Computed values

Within PBEsol, a neutral Sn interstitial in Sn4S7Te (space group R3m) (24-atom cell, from the pure elements) (remark: doubtful) is found to have a formation energy of -0.10 eV.
A neutral O vacancy defect (next to 2 Ge) in GeSiN2O (space group Cm, monoclinic) (30-atom cell, from the pure elements) was studied in LDA (remark: doubtful: it includes the strain energy of another functional's geometry), where its formation energy equals 3.80 eV.
Within PBE, a neutral H interstitial in ZrMoN2 (space group P-6m2) (32-atom cell, from the pure elements) (remark: doubtful: it includes the strain energy of another functional's geometry) is found to have a formation energy of 0.58 eV.
Within PBE, neutral B at an interstitial site in IrCuAl4 (space group I422, tetragonal) (24-atom cell, from the pure elements) is found to have a formation energy of 0.78 eV.
Neutral Hf on the Ti site (site 2 of 2) in HfZrTi2O8 (space group I-4, tetragonal) (24-atom cell, from the pure elements) was studied in SevenNet-0 (machine-learned potential), where its formation energy equals -1.10 eV.
Within PET-OMAD-S (machine-learned potential), neutral C at an interstitial site in ordered Hf0.5Zr0.5N (space group R-3m, rhombohedral) (28-atom cell, from the pure elements) is found to have a formation energy of 4.43 eV.
Within SevenNet-l3i5+D3(BJ) (machine-learned potential), a neutral In vacancy defect in Cu2InGaO4 (space group Pmma, orthorhombic) (32-atom cell, from the pure elements) is found to have a formation energy of 5.63 eV.
A neutral Ir vacancy in IrMoO5 (space group Amm2) (28-atom cell, from the pure elements) was studied in r2SCAN (remark: doubtful: it includes the strain energy of another functional's geometry), where its formation energy equals 2.51 eV.
Neutral Se on the In site (next to 4 Se and 2 Te) in ordered InTe0.5Se0.5 (space group P4/mmm, tetragonal) (32-atom cell, from the pure elements) was studied in PET-OMat-S (machine-learned potential), where its formation energy equals 0.99 eV.
A neutral S vacancy defect in a sheet of GeSSe (36-atom cell, from the pure elements) was studied in MACE-MPA-0 (machine-learned potential), where its formation energy equals 0.38 eV.
Within MACE-MPA-0 (machine-learned potential), a neutral Zn vacancy defect in ordered Mg0.5Zn0.5O (space group P3m1, trigonal) (36-atom cell, from the pure elements) is found to have a formation energy of 4.13 eV.
Within r2SCAN+rVV10, a neutral Se vacancy defect in ordered CdS0.5Se0.5 (space group R3m, rhombohedral) (28-atom cell, from the pure elements) (remark: doubtful: it includes the strain energy of another functional's geometry) is found to have a formation energy of 3.10 eV.
A neutral Hf vacancy defect in ordered Hf0.5Ti0.5O2 (space group Pmc2_1, orthorhombic) (24-atom cell, from the pure elements) was studied in rev-vdW-DF2 (remark: doubtful: it includes the strain energy of another functional's geometry), where its formation energy equals 15.89 eV.
Within r2SCAN+rVV10, a neutral B vacancy defect in Mg6Zn2BN (space group P4/mmm, tetragonal) (40-atom cell, from the pure elements) is found to have a formation energy of -1.86 eV.
Within RPBE, a neutral N vacancy defect in a sheet of BN (32-atom cell, N-rich) is found to have a formation energy of 7.48 eV.
Within PET-MAD-S 1.6 (machine-learned potential), a neutral Ta vacancy in TaAs2 (space group C2/m) (36-atom cell, As-rich) is found to have a formation energy of 2.29 eV.
Within revPBE+D3(BJ), a neutral N vacancy defect (next to 4 Ge) in ordered Ge2.5Si0.5N4 (space group F-43m, cubic) (28-atom cell, from the pure elements) (remark: doubtful: it includes the strain energy of another functional's geometry) is found to have a formation energy of 2.35 eV.
Within PBE, a neutral C vacancy defect in SiC (space group P6_3/mmc, hexagonal) (36-atom cell, Si-rich) (remark: doubtful: it includes the strain energy of another functional's geometry) is found to have a formation energy of 2.08 eV.
Within LDA, a neutral Li vacancy defect in LiF (54-atom cell, Li-rich) (remark: doubtful: it includes the strain energy of another functional's geometry) is found to have a formation energy of 7.09 eV.
A neutral Mo vacancy in Mo6IrPt (space group Pm-3) (32-atom cell, from the pure elements) was studied in PBEsol, where its formation energy equals 2.41 eV.
A neutral C interstitial in Zr2Al (space group I4/mcm) (24-atom cell, Al-rich) was studied in PBE, where its formation energy equals -0.43 eV.
A neutral Zn vacancy defect in LaZnPO (space group P4/nmm, tetragonal) (under -2.4% of biaxial strain in the (001) plane (on the ordered crystal's own axes), 32-atom cell, from the pure elements) was studied in WC (remark: doubtful: it includes the strain energy of another functional's geometry), where its formation energy equals 2.09 eV.
Within PBEsol, neutral Cd on the Sn site (site 1 of 2) in Cu2Cd3Sn3O8 (space group C2, monoclinic) (32-atom cell, from the pure elements) is found to have a formation energy of 1.39 eV.
A neutral O vacancy (site 1 of 3) in β-Li3PO4 (space group Pmn21) (32-atom cell, from the pure elements) was studied in MACE-MPA-0+D3(BJ) (machine-learned potential), where its formation energy equals 5.79 eV.
Within PBEsol, a neutral O vacancy (3-fold site) in BaPbZr2O6 (space group Amm2) (30-atom cell, from the pure elements) is found to have a formation energy of 5.10 eV.
A neutral S vacancy defect (3-fold site) in MgNi4S8 (space group R-3m, rhombohedral) (26-atom cell, from the pure elements) was studied in PET-OMat-S (machine-learned potential), where its formation energy equals 0.26 eV.
Within LAK, a neutral O vacancy in ilmenite-type MgGeO3 (space group R-3) (40-atom cell, from the pure elements) (remark: doubtful: it includes the strain energy of another functional's geometry) is found to have a formation energy of 5.51 eV.
A neutral Si vacancy (site 6 of 7) in Ge5Si7 (space group P3m1) (36-atom cell, Si-rich) was studied in LDA (remark: doubtful: it includes the strain energy of another functional's geometry), where its formation energy equals 2.31 eV.
Within SevenNet-l3i5 (machine-learned potential), a neutral Mo vacancy defect in Chevrel-phase LaMo6S8 (30-atom cell, from the pure elements) is found to have a formation energy of 2.06 eV.
Within rVV10, a neutral Se vacancy in trigonal Se (space group P3_121, trigonal) (under +3% of biaxial strain in the (0001) plane, 27-atom cell, from the pure elements) (remark: doubtful) is found to have a formation energy of 1.20 eV.
Neutral Ni on the Si site (next to 2 Co, 2 Ni, 4 Si and 2 Ti) in Ti2CoNi3Si6 (space group Amm2, orthorhombic) (24-atom cell, from the pure elements) was studied in PET-OMat-S (machine-learned potential), where its formation energy equals 1.07 eV.
A neutral Ti vacancy defect (site 2 of 3) in ordered Hf0.25Ti0.75O2 (space group P2, monoclinic) (24-atom cell, from the pure elements) was studied in PET-OMat-S (machine-learned potential), where its formation energy equals 14.86 eV.